Computed values

trigonal CuNb<sub>2</sub>Te<sub>4</sub> (P3m1, #156) | r2SCAN+rVV10 | plasma energy 2.12 eV | square root of the mean-square Fermi velocity 2.98 ×10⁵ m/s | ρλ 34.1 ×10⁻¹⁶ Ω m² | minimum plasma energy ħω_p 0.86 eV | ħω_p (max) 2.52 eV | ρλ product along the best axis 24.0 ×10⁻¹⁶ Ω m²